DFT results

InGaZnO4 (R3m) with Ge on 4% of the Zn sites (4.9×10²⁰ cm⁻³) (crystal with Ga and Zn in separate layers, periodic array of neutral dopants, at the undoped r2SCAN lattice, no spin-orbit coupling) was studied in TASK on r²SCAN geometries (remark: the same calculation in HSE06 missed its lab check), where its theoretical doping-induced change in the separation of the host-like conduction and valence band edges equals -0.081 eV.
Within r²SCAN, O-site-doped In2O3 (Ia-3) with [I]/([I] + [O]) = 1.04% (4.8×10²⁰ cm⁻³) (periodic array of neutral dopants, at the undoped r2SCAN lattice, no spin-orbit coupling) (remark: the same calculation in HSE06 missed its lab check) is found to have a theoretical doping-induced change in the separation of the host-like conduction and valence band edges of 0.026 eV.
In-site-doped In2O3 (Ia-3) with [Mo]/([Mo] + [In]) = 3.12% (9.5×10²⁰ cm⁻³) (periodic array of neutral dopants, site beside 6 O, at the undoped r2SCAN lattice, site symmetry -3, no spin-orbit coupling) was studied in r²SCAN (remark: the same calculation in HSE06 missed its lab check; another form is close in energy, and other methods may prefer it; dopant states pin the Fermi level, so the carrier count is an estimate), where its theoretical doping-induced change in the separation of the host-like conduction and valence band edges equals 0.094 eV.
Within r²SCAN, bulk BP (F-43m) in which Ge substitutes for 3.12% of the B (N_Ge = 1.3×10²¹ cm⁻³) (periodic array of neutral dopants, at the undoped r2SCAN lattice, no spin-orbit coupling) (remark: the same calculation in HSE06 missed its lab check) is found to have a theoretical doping-induced change in the separation of the host-like conduction and valence band edges of -0.090 eV.
c-Ge (Fd-3m) containing 1.4×10²¹ Ti atoms per cm³ on lattice sites (3.12 at.%) (periodic array of neutral dopants, at the undoped r2SCAN lattice, no spin-orbit coupling, conduction band edge taken at L) was studied in HSE06 on r²SCAN geometries (remark: this method missed its lab check; other states lie between the host-like edges; the band edge that is followed isn't the host's outermost in this method), where its theoretical doping-induced change in the separation of the host-like conduction and valence band edges equals 0.397 eV.
Within LAK on r²SCAN geometries, GaAlAs2 (space group P-4m2) in which Be replaces 6.25% of the Al atoms (6.8×10²⁰ cm⁻³) (ordered alloy, periodic array of neutral dopants, at the undoped r2SCAN lattice, no spin-orbit coupling) (remark: the same calculation in HSE06 missed its lab check) is found to have a theoretical doping-induced change in the separation of the host-like conduction and valence band edges of -0.041 eV.
Within HSE06 on r²SCAN geometries, Te-site-doped CdTe (F-43m) with 9.0×10²⁰ As atoms per cm³ (6.25% of that sublattice) (periodic array of neutral dopants, at the undoped r2SCAN+rVV10 lattice, no spin-orbit coupling) (remark: this method missed its lab check) is found to have a theoretical doping-induced change in the separation of the host-like conduction and valence band edges of -0.123 eV.
Within r²SCAN, β-Ga2O3 (C2/m) with 8.33% Mn occupancy of the Ga sublattice (N_Mn = 3.2×10²¹ cm⁻³) (periodic array of neutral dopants, site beside 6 O, at the undoped r2SCAN lattice, site symmetry m, no spin-orbit coupling) (remark: not checked against measurements; another form is close in energy, and other methods may prefer it; other states lie between the host-like edges) is found to have a theoretical doping-induced change in the separation of the host-like conduction and valence band edges of 0.202 eV.